Computed values

Task: estimate the r2SCAN+U result for Cs<sub>2</sub>NiFeO<sub>4</sub> [P222<sub>1</sub>].
Answer: formation energy per atom -1.47 eV atom⁻¹

Task: estimate the B3LYP result for Ta3N3SeS2 [P-31m].
Answer: total magnetic moment per atom 0.00 Bohr magnetons per atom

Task: estimate the DFT-r2SCAN result for La<sub>2</sub>YRhO<sub>6</sub> [P2<sub>1</sub>/c].
Answer: volume per atom 13.8 Å³/atom

Task: estimate the r2SCAN+U result for Gd<sub>2</sub>VO<sub>5</sub> [P2<sub>1</sub>/c].
Answer: formation energy per atom -3.35 eV atom⁻¹